DFT results

| Crystal | Symmetry | Case | Method | Remark | Result |
|---|---|---|---|---|---|
| Co₃SiTa₂ | P6₃/mmc | - | PBE | - | maximum site-projected spin moment 0.000 Bohr magnetons |
| ordered Sn₀.₁₂₅Si₀.₃₇₅Ge₀.₅ | P4̄m2 | +1.6% [001] uniaxial strain | GFN1-xTB (tight binding) | without LO-TO splitting | highest-frequency Γ mode without LO–TO splitting 339 cm-1 |
| Se₂TaTe₂Y | P6̄m2 | - | PBE+D3(BJ) | - | E_form -0.72 eV per atom |
| NiPtSi₂ | Pmc2₁ | - | PBE | - | mean atomic volume 13.8 Å^3/atom |